Relaxed structures from a DFT study of the aqueous cleavage of the Ge-Ge bond of Ge(OH)F2-GeH3 (a cluster model of germanium) by HF2⁻; 3 further explicit waters

They can include metastable forms and fragments. Learned potentials proposed many of the starting structures.

The reactants' complex (4 F, 2 Ge, 11 H and 4 O atoms, charge -1, singlet), relaxed in B3LYP-D4 in a continuum of water:
21
pbc="F F F"
O 2.277 0.572 -0.657
Ge 1.67 0.959 0.954
F 3.157 1.596 1.701
F 1.644 -0.629 1.803
Ge -0.303 2.321 1.458
F -1.692 0.612 -1.967
F 0.49 0.108 -2.493
O -2.379 -0.73 0.282
O 0.645 -2.579 -1.936
O -0.266 -2.452 0.714
H 1.565 0.425 -1.34
H -0.907 2.706 0.108
H 0.242 3.521 2.238
H -1.22 1.433 2.302
H -0.679 0.389 -2.215
H -2.419 -0.084 1.004
H -1.031 -1.838 0.593
H -2.148 -0.203 -0.516
H 0.607 -1.634 -2.194
H 0.408 -1.912 1.162
H 0.339 -2.579 -1

The products' complex (4 F, 2 Ge, 11 H and 4 O atoms, charge -1, singlet), relaxed in B3LYP-D4 in a continuum of water:
21
pbc="F F F"
O 0.096 0.12 -1.626
Ge 1.333 -1.106 -1.967
F 2.693 -0.09 -1.296
F 1.794 -2.398 -0.834
Ge 0.456 -0.975 2.247
F 2.171 -1.125 -3.537
F 0.072 -2.218 -2.663
O 0.647 2.232 -0.031
O -2.435 -0.107 -0.644
O -1.807 1.874 1.164
H 0.428 0.887 -1.084
H 1.063 -2.159 3.022
H -0.465 -1.505 1.139
H -0.362 -0.102 3.217
H -0.205 2.159 0.469
H 1.586 -0.132 1.636
H -3.05 0.197 -1.328
H -1.546 -0.107 -1.076
H -2.113 1.15 0.563
H -1.683 1.444 2.025
H 1.327 1.96 0.604

An intermediate (4 F, 2 Ge, 11 H and 4 O atoms, charge -1, singlet), relaxed in B3LYP-D4 in a continuum of water:
21
pbc="F F F"
O 1.025 1.714 -0.137
Ge 1.658 0.042 0.203
F 1.762 -0.199 -1.695
F 1.69 0.486 2.07
Ge 0.438 -2.048 0.499
F 3.453 0.073 0.231
F -2.563 0.405 0.768
O -0.607 -0.407 -2.965
O -0.895 0.871 2.978
O -1.481 1.392 -1.123
H -1.449 0.686 2.195
H 1.407 -3.183 0.128
H -0.018 -2.177 1.958
H -0.76 -2.04 -0.459
H -2.103 0.816 -0.075
H 0.292 -0.398 -2.561
H -1.295 0.716 -1.828
H -0.95 -1.294 -2.779
H 0.949 2.203 0.699
H -0.576 1.621 -0.783
H 0.024 0.722 2.675

An intermediate (4 F, 2 Ge, 11 H and 4 O atoms, charge -1, singlet), relaxed in B3LYP-D4 in a continuum of water:
21
pbc="F F F"
O 1.419 1.419 -0.525
Ge 0.975 0.561 1.066
F 2.781 0.206 1.424
F 0.871 -1.037 -0.023
Ge 0.077 -0.631 3.006
F -0.973 0.996 0.626
F 1.094 2.243 1.925
O -1.868 0.234 -1.535
O 0.141 1.131 -2.813
O -1.219 -2.217 -1.085
H 1.538 2.361 -0.328
H 1.181 -1.397 3.773
H -0.987 -1.662 2.569
H -0.592 0.342 4.003
H -1.726 -0.776 -1.465
H -1.557 0.584 -0.61
H -1.119 0.569 -2.166
H 0.599 0.461 -3.343
H 0.687 1.237 -1.974
H -0.38 -1.889 -0.669
H -0.944 -2.735 -1.858

An intermediate (4 F, 2 Ge, 11 H and 4 O atoms, charge -1, singlet), relaxed in B3LYP-D4 in a continuum of water:
21
pbc="F F F"
O 0.842 1.055 -0.421
Ge 1.197 -0.985 0.216
F 2.831 -0.641 -0.508
F 0.656 -1.488 -1.532
Ge -1.027 -1.162 1.234
F 1.93 -0.282 1.842
F 1.762 -2.703 0.614
O -1.583 -0.748 -2.791
O -1.676 1.484 -1.233
O 1.548 2.357 1.877
H -0.107 1.237 -0.679
H -1.464 0.205 1.798
H -2.081 -1.64 0.217
H -0.967 -2.176 2.396
H 2.38 2.853 1.834
H 1.056 1.682 0.314
H -0.777 -1.094 -2.342
H 1.811 1.43 2.078
H -2.286 1.34 -0.494
H -1.772 0.681 -1.807
H -2.273 -1.405 -2.612

An intermediate (4 F, 2 Ge, 11 H and 4 O atoms, charge -1, singlet), relaxed in B3LYP-D4 in a continuum of water:
21
pbc="F F F"
O -0.496 1.193 1.322
Ge -0.851 2.304 -0.026
F -1.4 0.939 -1.138
F -2.447 3.045 -0.234
Ge -1.044 -2.435 0.806
F -0.315 3.724 0.96
F 0.393 2.693 -1.229
O 1.673 -1.393 -0.484
O 2.192 0.53 1.156
O 0.611 -0.26 -2.544
H -0.883 0.302 1.177
H -1.847 -1.165 1.361
H -1.31 -3.346 2.081
H -2.247 -2.99 -0.072
H 1.304 -0.949 -1.332
H 1.937 -0.641 0.163
H 0.825 -1.847 -0.041
H 0.244 -0.923 -3.149
H 1.271 0.821 1.359
H 2.559 0.218 1.998
H -0.168 0.18 -2.135
